amorphous InGaZnO4 with 6.9 OH per nm², surface In atom (bonded to 5 O; 3.8 Å below the adsorbate-free surface's top heavy atom) beside the adsorbed product of the step O-H* + O-AlMeCl* → (O)2AlCl* + CH4 (earlier: AlMe2Cl monomer binds at O-H and loses Me as CH4), coverage 0.86 per nm²
functional: r2SCAN on r2SCAN+rVV10 geometries
remark: one small patch, and a learned potential made the glass; the surface is metastable, as it has a lower form; the product may have lower forms
net Bader charge of the indium atom in the ground state: 1.90 e
Bader charge of In with the core hole (hole charge included): 2.30 e

orthorhombic Mo2C (Pbcn, No. 60), point defect In(C)
functional: r²SCAN
partial charge on indium from Bader analysis: -0.05 e
magnetic moment on the In atom: 0 Bohr magnetons
Ω_rel: 17.1 Å^3
closest In-Mo contact: 2.48 Å
closest In-C contact: 2.74 Å

bare bixbyite In2O3(111), surface In atom (bonded to 5 O, and to F of the adsorbate; 1.2 Å below the adsorbate-free surface's top heavy atom; one of 4 alike) beside reacted MoF6 (split into F5MoO (with O from the slab, on In) and F (on In)), coverage 0.56 per nm²
functional: r2SCAN on r2SCAN+rVV10 geometries
remark: other products may be lower
net Bader charge of the indium atom in the ground state: 1.95 e
Bader charge of In with the core hole (hole charge included): 2.39 e
difference between the highest and lowest initial-state In 3d5/2 shifts of like atoms: 0.37 eV

hexagonal VN (P-6m2, No. 187), vacancy-mediated In diffusion, substituting for V, as a complex with a vacant V site
functional: r²SCAN
remark: a structure wasn't relaxed in its final electronic state
QTAIM (Bader) net atomic charge of In at the saddle point: 1.53 e
m_In at the TS: 0.04 Bohr magnetons
V_rel (saddle point): 9.2 Å^3
nearest indium-nitrogen distance at the transition state: 2.14 Å
nearest indium-vanadium distance at the transition state: 2.67 Å

cubic AlOs (Pm-3m, No. 221), vacancy-mediated In diffusion, on the Os sublattice, in a pair with one Os vacancy
functional: r²SCAN
QTAIM (Bader) net atomic charge of In at the saddle point: -0.17 e
m_In at the TS: 0 Bohr magnetons
V_rel (saddle point): 10.1 Å^3
nearest indium-aluminum distance at the transition state: 2.75 Å
nearest indium-osmium distance at the transition state: 2.90 Å

an extra In atom in amorphous Ni60Nb40, relaxed from the largest voids, mean over sites
functional: r²SCAN
remark: a learned potential made the glass
In Bader charge in the transition state for the lowest-barrier migration hop: 0.08 e
V_Bader(In) at the lowest-barrier saddle point: 16.8 Å^3
magnetic moment of In at the saddle point of the jump with the lowest migration barrier: 0 Bohr magnetons
nearest-neighbor distance of In at the saddle point of the lowest-barrier hop: 2.44 Å

Ta2C (P-3m1), In migration by the interstitial mechanism
functional: r²SCAN
QTAIM (Bader) net atomic charge of In at the saddle point: -0.86 e
m_In at the TS: 0 Bohr magnetons
V_rel (saddle point): 27.9 Å^3
nearest indium-tantalum distance at the transition state: 2.42 Å
nearest indium-carbon distance at the transition state: 3.14 Å

wurtzite GaN (P63mc), In on Ga's site next to interstitial Li, charge +1, atom: In with 4 N at 2.10 to 2.12 Å, part of the defect
functional: r²SCAN
net Bader charge on In in the ground state: 1.56 e

pristine In0.5Ga0.5As(110), surface In atom (bonded to 3 As, and to F of the adsorbate; 0.4 Å below the adsorbate-free surface's top heavy atom) beside reacted NF3 (split into F2N (on As) and F (on Ga and In)), 0.69 nm⁻² coverage
functional: r2SCAN on r2SCAN+rVV10 geometries
remark: the alloy is an ordered stand-in; other products may be lower
net Bader charge of the indium atom in the ground state: 0.97 e
Bader charge of In with the core hole (hole charge included): 1.08 e

orthorhombic TiSi (Pnma, No. 62), vacancy-mediated In diffusion, Si-site substitution plus Si vacancy, b < c < a cell convention
functional: r²SCAN
net atomic charge of In from Bader analysis, lowest-energy state: -0.96 e
m_In, lowest-energy state: 0.02 Bohr magnetons
relaxation volume Ω_rel of the lowest-energy state: 6.3 Å^3
minimum In-Si distance in the ground state: 2.54 Å
minimum In-Ti distance in the ground state: 2.63 Å

zinc-blende ZnSe, In(Zn)–Va(Se) pair, charge +1, atom: In with 3 Se at 2.83 to 2.84 Å and 3 Zn at 3.55 to 3.62 Å, part of the defect
functional: r²SCAN
net Bader charge on In in the ground state: 0.54 e

(SH + H)/Ge(100)-(2×1) (one pair per dimer, all SH on one side of the row), In atom (in C2H6In; bonded to 2 C, and to 2 S of the surface) of the adsorbed product of the step S-H* + InMe3 → S-InMe2* + CH4, 0.78 nm⁻² coverage
functional: r2SCAN on r2SCAN+rVV10 geometries
remark: the product may have lower forms
net Bader charge of the indium atom in the ground state: 1.22 e
Bader charge of In with the core hole (hole charge included): 1.53 e
gain in QTAIM electron population of the adsorbate due to the core hole (exaggerates the charge transfer): 0.37